Computed values

Crystal & Space group & System & Method & Remark & Result \\
\hline
gas-phase reaction Ti(NMe2)2(OH)2 → Ti(NMe2)2(OH) + OH & - & - & PBE0-D3(BJ) & - & Ti-O distance to the leaving ligand in the reactant 1.829 Å; total Wiberg-Mayer bond order to the leaving ligand 0.91; relaxed force constant of the bond that breaks 309 N/m; Bader charge on the leaving ligand in the reactant -0.63 e; electronic dissociation energy to unrelaxed fragments 502 kJ/mol \\
silver cluster containing 4 atoms, supported on titanium(0001) & - & lowest flat-lying form & DFT (PBEsol) & the program warned about an electronic state; the slab's magnetism may be an artefact & shortest Ag-Ag distance within the cluster 2.85 Å; shortest distance to a surface Ti atom 2.63 Å; net Hirshfeld spin moment on the cluster 0.0 μB; adhesion energy against the free cluster frozen in this shape (positive if bound) 8.94 eV \\
gaseous TiCl(NH3) & - & name: amminechlorotitanium & ωB97M-V//ωB97X-D3(BJ) & not checked against measurements; a ground state's spin is unsure; spin-contaminated & vertical electron affinity 0.62 eV; adiabatic electron affinity 0.69 eV \\
polar orthorhombic (Pca21) ZrO2 with Al on 3.12% of the cation sites, Sc on 3.12% of the cation sites and compensating vacancies on 1.56% of the O sites & - & stress-free, one quasi-random Zr30AlScO63 cell, single domain, axis 1 the long one and 3 along the polarization as counted from fluorite & r2SCAN meta-GGA & not checked against measurements & elastic constant C11 319 GPa; elastic constant C22 375 GPa; elastic constant C33 380 GPa; elastic constant C23 125 GPa; elastic constant C13 95 GPa; elastic constant C12 124 GPa \\
am-SiO₂ with a surface OH concentration of 4.1 per nm² & - & C atom (in a molecule with no bond to the surface; bonded to 2 H and 2 C; one of 2 alike) of intact adsorbed BuOH, coverage 0.69 per nm² & PBEsol ΔSCF on r2SCAN+rVV10 geometries & its lab check passed, but had no case like this; one small patch, and a learned potential made the glass; the surface is metastable, as it has a lower form & core-level C 1s binding energy (from the vacuum level of the adsorbate-free surface, calibrated to one measured line) 289.70 eV \\
breaking of the silicon-hydrogen bond in Si(SiH₃)(SnH₃)(OH)-H (a molecular model of SiGeSn) by the F⁻ ion in water & - & 3 further explicit waters, etchant at 1 mol/L & LC-ωPBE-D3(BJ)/SMD//B3LYP-D4 & this method missed its lab check & Gibbs energy of the reactant complex relative to the separated reactants (25 °C) 23.8 kJ/mol; Gibbs energy of the product complex relative to the separated reactants (25 °C) -28.5 kJ/mol \\
Co (cobalt) & P6₃/mmc, no. 194 & cleavage along a (0001) plane doped with Mo at Co sites, 4.78 Mo per nm² or 1 per 4 primitive cells of the plane, neutral cell, cut between atomic planes 1.98 Å apart & DFT (PBEsol) & - & largest atomic magnetic moment (at a rigid opening of 0.25 Å) 1.72 μB; largest atomic magnetic moment (at a rigid opening of 0.45 Å) 1.76 μB; largest atomic magnetic moment (at a rigid opening of 0.55 Å) 1.77 μB; largest atomic magnetic moment (at a rigid opening of 0.65 Å) 1.77 μB; largest atomic magnetic moment (at a rigid opening of 0.9 Å) 1.78 μB; largest atomic magnetic moment (at a rigid opening of 1.4 Å) 1.79 μB \\
P42/nmc HfO₂ containing 6.25 cation% Al, compensating O vacancies on 1.56% and further uncompensated O vacancies on 3.12% of the O sites & - & stress-free, one quasi-random Hf30Al2O61 cell & r2SCAN+rVV10 & not checked against measurements; the tetragonal cell is distorted, and is tetragonal only on average & Hill bulk modulus 215 GPa; Hill shear modulus 87 GPa \\